cubic CrSbTe (No. 198) | r2SCAN | lattice vibrational free energy at 50 K 27 meV/atom | lattice vibrational free energy at 100 K 22 meV/atom | lattice vibrational free energy at 200 K 0.0 meV/atom | lattice vibrational free energy at 298 K -33 meV/atom | lattice vibrational free energy at 600 K -177 meV/atom | lattice vibrational free energy at 1000 K -428 meV/atom
orthorhombic Y3Pd2Si3 (No. 63) | r2SCAN + SOC (remark: The undoped crystal's own electrons and holes change the coefficient by 10 μV/K or more up to 10²¹ per cm³ at 300 K, up to 10²¹ at 600 K and up to 10²¹ at 900 K, and the second set's often at heavier doping and lower temperature too. Those values hang on the overlap, and on giving electrons and holes the same relaxation time. HSE06 gives these bands no gap) | relaxation-time-normalized electrical conductivity of the undoped crystal parallel to the a axis at 300 K 190 ×10¹⁸ per Ω m s | relaxation-time-normalized electrical conductivity of the undoped crystal parallel to the a axis at 600 K 190 ×10¹⁸ per Ω m s | relaxation-time-normalized electrical conductivity of the undoped crystal parallel to the a axis at 900 K 190 ×10¹⁸ per Ω m s | σb/τ (undoped, 300 K) 170 ×10¹⁸ per Ω m s | σb/τ (undoped, 600 K) 170 ×10¹⁸ per Ω m s | σb/τ (undoped, 900 K) 170 ×10¹⁸ per Ω m s
Zn2SiO4 (R-3) | r2SCAN | ∂Pa/∂T at constant strain at 300 K 0.17 MPa/K | ∂Pb/∂T at constant strain at 300 K 0.17 MPa/K | temperature derivative of thermal pressure in the c direction at 300 K 0.37 MPa/K
trigonal LaAlV2O8 (No. 164) | r2SCAN (remark: has imaginary modes) | ε∞ 3.72 | index of refraction (n) 1.93 | Δn 0.140 | below-gap reflectance 0.100 | αe 18.5 Å³ per formula unit | maximum polar-mode LO frequency ωLO 987 cm^-1
tetragonal La2MnZnAs2O2 (No. 115) | r2SCAN | average self-force constant of La 173 N/m | average self-force constant of Mn 104 N/m | average self-force constant of Zn 80 N/m | average self-force constant of As 114 N/m | average self-force constant of O 133 N/m
LaCoB3O7 (Cmme), at 600 K | r2SCAN+U | phonon frequency at which cumulative κ_lat reaches 50% of the total 110 cm^-1 | phonon frequency at which cumulative κ_lat reaches 90% of the total 682 cm^-1
orthorhombic Rb2Ni3S4 (No. 69), at a temperature of 300 K | r2SCAN | 50% thermal conductivity accumulation frequency at 100 nm grain size 69 cm^-1 | 90% thermal conductivity accumulation frequency at 100 nm grain size 177 cm^-1
Cr2VS4 (C2/m), at 600 K | r2SCAN | 100 × F_cubic/F_harmonic at classical thermal displacements 23 | percentage contribution of four-phonon processes to the scattering of heat-carrying phonons 9 | coherences' conductivity κC as a percentage of total lattice thermal conductivity 3
ZnMnAsO6 (P-31c) | r2SCAN+U (remark: may be too low, without LO-TO splitting) | phonon cut-off frequency ν_max 706 cm^-1
rhombohedral MgIn2N2 (No. 166) | r2SCAN | gravimetric heat capacity at constant volume (298 K) 0.368 J/g·K
tetragonal MgHgZn2Se4 (No. 121), at a temperature of 300 K | r2SCAN+rVV10 | phonon frequency at which cumulative κ_lat reaches 50% of the total 29 cm^-1 | phonon frequency at which cumulative κ_lat reaches 90% of the total 101 cm^-1
triclinic tribarium tungstate (No. 2), at a temperature of 300 K | r2SCAN | 50% thermal conductivity accumulation frequency at 100 nm grain size 45 cm^-1 | 90% thermal conductivity accumulation frequency at 100 nm grain size 334 cm^-1
monoclinic La2Bi4O9 (No. 5) | r2SCAN (remark: signs depend on the cell's orientation) | piezoelectric constant e34 0.71 C m⁻² | piezoelectric constant e36 1.47 C m⁻²
cubic NaDyPd6O8 (No. 200), at a temperature of 300 K | r2SCAN | 50% thermal conductivity accumulation frequency at 100 nm grain size 73 cm^-1 | 90% thermal conductivity accumulation frequency at 100 nm grain size 208 cm^-1
ZrPdSn (F-43m), electrons | r2SCAN + SOC (remark: The undoped crystal's own electrons and holes change the coefficient by 10 μV/K or more up to 10¹⁸ per cm³ at 600 K and up to 10¹⁹ at 900 K, and the second set's often at heavier doping and lower temperature too. Those values hang on the gap, and on giving electrons and holes the same relaxation time. HSE06 gives these bands a gap of 0.63 eV) | thermoelectric power (TEP) at 600 K with doping of 1e+18 per cubic centimetre -352 uV/K | thermoelectric power (TEP) at 600 K with doping of 1e+19 per cubic centimetre -432 uV/K | thermoelectric power (TEP) at 600 K with doping of 1e+20 per cubic centimetre -247 uV/K | thermoelectric power (TEP) at 600 K with doping of 1e+21 per cubic centimetre -88 uV/K
orthorhombic HgZnO2 (No. 33) | r2SCAN | gravimetric heat capacity at constant volume (298 K) 0.278 J/g·K